DFT results

Task: estimate the PET-OMat-S (machine-learned potential) result for LiAg2NbS4 (lithium silver niobium sulfide) (space group P-42m).
Answer: shear modulus (VRH average) 16.65 GPa, E_Hill 39.77 GPa, second-order elastic constant C11 60.34 GPa, second-order elastic constant C12 6.44 GPa, second-order elastic constant C13 6.73 GPa and second-order elastic constant C33 38.49 GPa

Task: estimate the PET-OMAD-S (machine-learned potential) result for Hg2Zn3S2Te3 (space group R3m).
Answer: shear modulus (VRH average) 18.29 GPa, E_Hill 48.95 GPa, second-order elastic constant C11 76.70 GPa, second-order elastic constant C12 36.43 GPa, second-order elastic constant C13 33.54 GPa and second-order elastic constant C33 96.18 GPa

Q: What does MACE-MPA-0 (machine-learned potential) give for Sr2BiTaO6 (strontium bismuth tantalum oxide) (space group C2/m)?
A: The shear modulus (VRH average) is 46.31 GPa, the E_Hill is 123.6 GPa, the highest zone-center phonon frequency of the computed cell is 705.0 cm⁻¹, the Poisson's ratio (Voigt–Reuss–Hill average) is 0.335, the longitudinal wave velocity of the polycrystalline aggregate is 5.094 km s⁻¹ and the speed of sound (shear waves, polycrystal) is 2.538 km s⁻¹.

Task: estimate the MACE-MPA-0 (machine-learned potential) result for CsAgS (cesium silver sulfide) (space group P-6m2).
Answer: shear modulus (VRH average) 11.85 GPa, E_Hill 30.84 GPa, second-order elastic constant C11 57.24 GPa, second-order elastic constant C12 27.17 GPa, second-order elastic constant C13 8.55 GPa and second-order elastic constant C33 40.09 GPa

Task: estimate the PET-OMat-S+D3(BJ) (machine-learned potential) result for Zn5S2Te3 (space group Imm2).
Answer: shear modulus (VRH average) 27.32 GPa, E_Hill 70.58 GPa, Poisson's ratio (Voigt–Reuss–Hill average) 0.292, longitudinal wave velocity of the polycrystalline aggregate 4.200 km s⁻¹, speed of sound (shear waves, polycrystal) 2.277 km s⁻¹ and Debye temperature Θ_D from the average sound velocity 260.8 K

Q: What does PET-MAD-S 1.6 (machine-learned potential) give for the Y-Sc-Zn-Ag compound YScZnAg (space group P4mm)?
A: The shear modulus (VRH average) is 32.67 GPa, the E_Hill is 84.95 GPa, the second-order elastic constant C11 is 99.37 GPa, the second-order elastic constant C12 is 57.40 GPa, the second-order elastic constant C13 is 54.41 GPa and the second-order elastic constant C33 is 106.2 GPa.

Q: What does SevenNet-0 (machine-learned potential) give for BaCuAuF6 (barium copper gold fluoride) (space group C2)?
A: The shear modulus (VRH average) is 14.08 GPa, the E_Hill is 37.06 GPa, the Poisson's ratio (Voigt–Reuss–Hill average) is 0.316, the longitudinal wave velocity of the polycrystalline aggregate is 3.062 km s⁻¹, the speed of sound (shear waves, polycrystal) is 1.587 km s⁻¹ and the Debye temperature Θ_D from the average sound velocity is 206.1 K.

Task: estimate the PBEsol result for Rb3NaI8 (rubidium sodium iodide) (space group Cm).
Answer: shear modulus (VRH average) 2.37 GPa, E_Hill 6.56 GPa, Poisson's ratio (Voigt–Reuss–Hill average) 0.386, longitudinal wave velocity of the polycrystalline aggregate 1.823 km s⁻¹ and speed of sound (shear waves, polycrystal) 0.786 km s⁻¹

Task: estimate the PET-OMAD-S (machine-learned potential) result for TiSi4C5 (space group Imm2).
Answer: shear modulus (VRH average) 108.5 GPa, E_Hill 275.5 GPa, Poisson's ratio (Voigt–Reuss–Hill average) 0.269, longitudinal wave velocity of the polycrystalline aggregate 10.11 km s⁻¹, speed of sound (shear waves, polycrystal) 5.681 km s⁻¹ and Debye temperature Θ_D from the average sound velocity 849.4 K

Q: What does PET-OMAD-S (machine-learned potential) give for the Sc-Rh-Cd compound ScRhCd4 (space group F-43m)?
A: The shear modulus (VRH average) is 49.76 GPa, the E_Hill is 129.5 GPa, the second-order elastic constant C11 is 172.1 GPa, the second-order elastic constant C12 is 76.34 GPa, the second-order elastic constant C44 is 51.05 GPa and the highest zone-center phonon frequency of the computed cell is 295.5 cm⁻¹.

Task: estimate the PET-OMat-S (machine-learned potential) result for InGeSb2 (space group R-3m).
Answer: shear modulus (VRH average) 13.76 GPa, E_Hill 37.80 GPa, second-order elastic constant C11 73.82 GPa, second-order elastic constant C12 37.98 GPa, second-order elastic constant C13 38.69 GPa and second-order elastic constant C33 70.84 GPa

Task: estimate the PET-OMAD-S (machine-learned potential) result for SnGe2SiO8 (space group Cmmm).
Answer: shear modulus (VRH average) 126.9 GPa, E_Hill 320.6 GPa, Poisson's ratio (Voigt–Reuss–Hill average) 0.263, longitudinal wave velocity of the polycrystalline aggregate 8.101 km s⁻¹, speed of sound (shear waves, polycrystal) 4.591 km s⁻¹ and Debye temperature Θ_D from the average sound velocity 713.7 K

Task: estimate the PET-OMAD-S (machine-learned potential) result for PbSi3 (lead silicide) (space group Fmm2).
Answer: shear modulus (VRH average) 25.30 GPa, E_Hill 66.35 GPa, Poisson's ratio (Voigt–Reuss–Hill average) 0.311, longitudinal wave velocity of the polycrystalline aggregate 4.421 km s⁻¹, speed of sound (shear waves, polycrystal) 2.314 km s⁻¹ and Debye temperature Θ_D from the average sound velocity 261.4 K

Q: What does PET-MAD-S 1.6+D3(BJ) (machine-learned potential) give for FrCsPb2F6 (francium cesium lead fluoride) (space group Fm-3m)?
A: The shear modulus (VRH average) is 17.39 GPa, the E_Hill is 46.30 GPa, the highest zone-center phonon frequency of the computed cell is 460.4 cm⁻¹, the Poisson's ratio (Voigt–Reuss–Hill average) is 0.331, the longitudinal wave velocity of the polycrystalline aggregate is 3.243 km s⁻¹ and the speed of sound (shear waves, polycrystal) is 1.630 km s⁻¹.

Task: estimate the r2SCAN result for GaAlAs2 (gallium aluminum arsenide) (space group P21/m).
Answer: shear modulus (VRH average) 42.68 GPa, E_Hill 105.9 GPa, Poisson's ratio (Voigt–Reuss–Hill average) 0.240, H_V (empirical estimate) 6.445 GPa and longitudinal wave velocity of the polycrystalline aggregate 5.340 km s⁻¹

Q: What does HSE06 give for Ta2CrFe (space group P4/mmm) (remark: doubtful)?
A: The shear modulus (VRH average) is 74.28 GPa, the E_Hill is 192.6 GPa, the second-order elastic constant C11 is 298.0 GPa, the second-order elastic constant C12 is 101.8 GPa, the second-order elastic constant C13 is 100.0 GPa and the second-order elastic constant C33 is 230.7 GPa.